Formula  Space group  Functional  Modulus of rigidity (G) [GPa]  Young's modulus [GPa]
chalcopyrite cadmium silicon arsenide  -  r²SCAN+rVV10  34  89
wolframite-type manganese molybdate  P2/c, monoclinic  r2SCAN meta-GGA  49  131
bismuth niobate (BiNbO₄)  C2/c, monoclinic  r2SCAN meta-GGA  50  134
Tc₃FeCu₃LaO₁₂  R3̄, rhombohedral  r²SCAN+U  100  260